Calculated properties

Task: estimate the r2SCAN+D3(BJ) result for CsAg3F6 (cesium silver fluoride) (Cmmm).
Answer: mean density of states in a window of roughly ±0.2 eV centred on EF 0.402 states/eV per atom

Task: estimate the v2-sregTM result for V5Pd intermetallic (P4/mmm).
Answer: mean density of states in a window of roughly ±0.2 eV centred on EF 1.097 states/eV per atom

Task: estimate the HSE03 result for Sc5AsSe4 (Immm).
Answer: mean density of states in a window of roughly ±0.2 eV centred on EF 0.459 states/eV per atom

Q: What does DFT (r2SCAN) give for Ta8Cr intermetallic (I4/mmm)?
A: The mean density of states in a window of roughly ±0.2 eV centred on EF is 1.222 states/eV per atom.

Task: estimate the SCAN result for Hf2TiW3C2 (hafnium titanium tungsten carbide) (P3m1) (+1.5% equibiaxial strain in (0001)).
Answer: mean density of states in a window of roughly ±0.2 eV centred on EF 0.913 states/eV per atom

Task: estimate the DFT (r2SCAN) result for TaNi2Pd intermetallic (Pmmn).
Answer: mean density of states in a window of roughly ±0.2 eV centred on EF 0.567 states/eV per atom

Task: estimate the HSEsol result for LaYBi2 intermetallic (P4/mmm).
Answer: mean density of states in a window of roughly ±0.2 eV centred on EF 0.086 states/eV per atom

Q: What does DFT-LDA give for Au5Cd intermetallic (P-62m)?
A: The mean density of states in a window of roughly ±0.2 eV centred on EF is 0.267 states/eV per atom.

Task: estimate the DFT (PBEsol) result for Pt5PbGe (platinum lead germanide) (P4/mmm).
Answer: mean density of states in a window of roughly ±0.2 eV centred on EF 0.145 states/eV per atom, Voigt–Reuss–Hill shear modulus 64.22 GPa, Young's modulus (Voigt–Reuss–Hill average) 174.4 GPa, elastic tensor component C11 275.8 GPa, elastic tensor component C12 191.0 GPa and elastic tensor component C13 157.7 GPa

Task: estimate the DFT (PBEsol) result for In4NAs3 (P3m1).
Answer: mean density of states in a window of roughly ±0.2 eV centred on EF 0.100 states/eV per atom, Voigt–Reuss–Hill shear modulus 23.55 GPa, Young's modulus (Voigt–Reuss–Hill average) 62.83 GPa, elastic tensor component C11 90.85 GPa, elastic tensor component C12 49.13 GPa and elastic tensor component C13 41.64 GPa

Task: estimate the WC result for Ba2CuP2 (barium copper phosphide) (Cmc2_1).
Answer: mean density of states in a window of roughly ±0.2 eV centred on EF 0.614 states/eV per atom

Task: estimate the hybrid DFT (HSE06) result for Co2ZrSi2 (cobalt zirconium silicide) (I4/mmm) (uniaxial strain ∥ [100]: -1%).
Answer: mean density of states in a window of roughly ±0.2 eV centred on EF 0.285 states/eV per atom

Task: estimate the DFT (r2SCAN) result for Ti2Ni6B (titanium nickel boride) (Fm-3m).
Answer: mean density of states in a window of roughly ±0.2 eV centred on EF 1.347 states/eV per atom

Q: What does DFT (r2SCAN) give for MnRu intermetallic (Pm-3m) (lattice fixed to that of MnFe)?
A: The mean density of states in a window of roughly ±0.2 eV centred on EF is 0.462 states/eV per atom, the ⟨vF⟩ is 6.371 10⁵ m/s, the spin polarisation in the vicinity of the Fermi level is 64.06 % and the largest single-site spin moment (m_max) is 3.132 Bohr magnetons.

Q: What does rev-vdW-DF2+SOC give for YFe (P63/mmc)?
A: The mean density of states in a window of roughly ±0.2 eV centred on EF is 1.117 states/eV per atom.

Task: estimate the LAK result for CrPd3 intermetallic (I4/mmm) (under an applied pressure of 2.5 GPa).
Answer: mean density of states in a window of roughly ±0.2 eV centred on EF 1.166 states/eV per atom, spin polarisation in the vicinity of the Fermi level 65.37 % and largest single-site spin moment (m_max) 3.493 Bohr magnetons

Task: estimate the DFT (r2SCAN) result for Ag2SnGeTe4 (Fmm2).
Answer: mean density of states in a window of roughly ±0.2 eV centred on EF 0.056 states/eV per atom

Task: estimate the HISS result for TiNbPd8 intermetallic (P4/m) (under an applied pressure of 4 GPa).
Answer: mean density of states in a window of roughly ±0.2 eV centred on EF 0.586 states/eV per atom

Q: What does DFT (PBEsol) give for Hf5ZrC2P2 (Amm2) (+3% biaxial strain in the (100) plane)?
A: The mean density of states in a window of roughly ±0.2 eV centred on EF is 0.389 states/eV per atom, the strain energy is 28.51 meV per atom and the mean biaxial stress (tension positive) is 9.209 GPa.

Q: What does DFT (PBEsol) give for TiMo3N4 (titanium molybdenum nitride) (P2/m) (+1.5% equibiaxial strain in (001))?
A: The mean density of states in a window of roughly ±0.2 eV centred on EF is 0.448 states/eV per atom, the strain energy is 9.045 meV per atom and the mean biaxial stress (tension positive) is 9.901 GPa.

Task: estimate the WC result for Cs2CuCl3Br (I4mm).
Answer: mean density of states in a window of roughly ±0.2 eV centred on EF 0.473 states/eV per atom

Task: estimate the TASK result for CaPtFeGe2 (calcium platinum iron germanide) (I-4m2) (lattice fixed to that of CaCuFeGe2).
Answer: mean density of states in a window of roughly ±0.2 eV centred on EF 0.356 states/eV per atom

Q: What does TM give for ZnNbF6 (zinc niobium fluoride) (Fm-3m) (remark: doubtful: the average over energy may be far from the value at the Fermi level itself, and can even change the other way)?
A: The mean density of states in a window of roughly ±0.2 eV centred on EF is 1.837 states/eV per atom.

Task: estimate the DFT (PBEsol) result for W5Mo intermetallic (C2/m) (+2.4% equibiaxial strain in (100)).
Answer: mean density of states in a window of roughly ±0.2 eV centred on EF 0.502 states/eV per atom, strain energy 30.93 meV per atom and mean biaxial stress (tension positive) 13.14 GPa